First-principles data

Within PBEsol, the (001) surface of karrooite (MgTi2O5) (Cmcm) (15.2 Å film) is found to have an ionization potential of 6.17 eV.
the ordered Sc$_{0.8}$In$_{0.2}$N(010) surface (Immm) (9.0 Å slab) was studied in HSE06, where its ionization potential equals 4.41 eV.
Within PBE, the In$_2$GaAs$_2$Sb(11-20) surface (P3m1) (4.3 Å slab) is found to have an ionization potential of 5.05 eV.
Within PBEsol, the zinc-blende InSb(110) surface (4.6 Å slab) is found to have an ionization potential of 4.80 eV. Measurements on it find an ionisation energy of 4.77 eV (single crystal, (110) face, 300 K, p-type, 5e14 cm-3, photoelectric emission).
Within PBE+D4, the monoclinic Ga$_2$O$_3$(100) surface (6.1 Å slab) is found to have an ionization potential of 7.05 eV.
Within r2SCAN, a nanosheet of ordered W$_{0.5}$Mo$_{0.5}$O$_3$ (Pmc2$_1$) (layer number N = 1) (remark: doubtful) is found to have an ionization potential of 8.48 eV.
Within vdW-DF-cx, the ordered Sn$_{0.5}$Ge$_{0.5}$O$_2$(100) surface (Cmmm) (9.8 Å slab) is found to have an ionization potential of 7.69 eV.
Within HSE06@PBE, a nanosheet of NbS$_2$Cl$_2$ (C2/m) (2-layer-thick film) is found to have an ionization potential of 5.86 eV.
Within HSE06, the ordered Mg$_{0.2}$Cd$_{0.4}$Zn$_{0.4}$Te(11-20) surface (R3m) (8.9 Å slab) is found to have an ionization potential of 5.88 eV.
Within PBE, the Na$_2$PtC$_2$(11-20) surface (P-3m1) (9.1 Å slab) is found to have an ionization potential of 3.45 eV.
A nanosheet of ordered Sn$_{0.5}$Ge$_{0.5}$Se (P2$_1$/m) (2-layer-thick film) was studied in rev-vdW-DF2, where its ionization potential equals 4.89 eV.
Within r2SCAN, a slab model of the (001) surface of KF (approximately 14 Å thick, with Rb on the outermost K sites) is found to have an ionization potential of 5.75 eV.
the wurtzite ZnS(10-10) surface (9.8 Å slab) was studied in PBE0@PBE, where its ionization potential equals 7.17 eV. Experimentally, ZnS (phase not stated) has an ionisation energy of 7.5 eV.
Within PBE, the (010) surface of TaNbO5 (P21/m) (3.8 Å film) is found to have an ionization potential of 6.55 eV.
Within PBEsol, the SbPbAsO$_6$(11-20) surface (P312) (10.4 Å slab) is found to have an ionization potential of 7.16 eV.
The (11-20) surface of K2Pb2PSb (P3m1) (8.9 Å film) was studied in PBE, where its ionization potential equals 3.56 eV.
the ordered Sc$_{0.5}$In$_{0.5}$N(11-20) surface (R-3m) (9.8 Å slab) was studied in PBEsol, where its ionization potential equals 4.26 eV.
Within r²SCAN+rVV10, the InScAl$_2$O$_6$(010) surface (P2$_1$/c) (5.1 Å slab) is found to have an ionization potential of 6.40 eV.
Within PBEsol, a (001) film of ZrTiO4 (about 8 Å thick ({001} on the underlying tetragonal axes), with Se for the outermost O) is found to have an ionization potential of 6.20 eV.
the Ga$_2$AlAs$_2$Sb(010) surface (Cm) (8.4 Å slab) was studied in PBE, where its ionization potential equals 4.93 eV.
A slab model of the (010) surface of Ga$_2$AlNP$_2$ (ca. 7 Å thick, in the ordered crystal's own setting, outermost P sites occupied by As) was studied in SCAN, where its ionization potential equals 5.68 eV.
the alpha-PbO2-type TiO$_2$(010) surface (5.6 Å slab) was studied in PBEsol, where its ionization potential equals 7.36 eV. Experiment gives TiO2 (anatase, I41/amd) an ionisation energy of 7.3 eV (valence band maximum relative to vacuum).
Within PBEsol, the rh-In$_2$O$_3$(0001) surface (7.3 Å slab) is found to have an ionization potential of 6.78 eV. Measurements on In2O3 (Ia-3) find an ionisation energy of 8.15 eV.
the B1 PbTe(001) surface (9.6 Å slab) was studied in LDA, where its ionization potential equals 4.75 eV. When PbTe (Fm-3m) is measured, the ionisation energy is 5 eV (photoemission threshold).
The (100) surface of Cu3In2AlO6 (C2/m) (5.1 Å film) was studied in RPBE, where its ionization potential equals 5.22 eV.
the GaAl$_2$P$_3$(010) surface (Imm2) (17.4 Å slab) was studied in HSE06@PBE, where its ionization potential equals 6.01 eV.
the zinc-blende TaC(110) surface (6.7 Å slab) was studied in PW91, where its ionization potential equals 4.22 eV.
Within r²SCAN+D3(BJ), the (100) surface of Al3P2As (Pmn21) (7.9 Å film) is found to have an ionization potential of 5.92 eV.
Within PBE, the orthorhombic SrZrO$_3$(001) surface (Pnma) (8.6 Å slab) is found to have an ionization potential of 5.43 eV.
A slab model of the (10-10) surface of ZnO (approximately 11 Å thick, with Cd on the outermost Zn sites) was studied in PBE0@PBE, where its ionization potential equals 6.87 eV.
Within PBEsol, the SnC(10-10) surface (P6$_3$mc) (H-capped slab of thickness 9.2 Å) is found to have an ionization potential of 4.49 eV.
Within PBE, an alpha-CdSO4(100) slab (6.5 Å thick film) is found to have an ionization potential of 7.47 eV.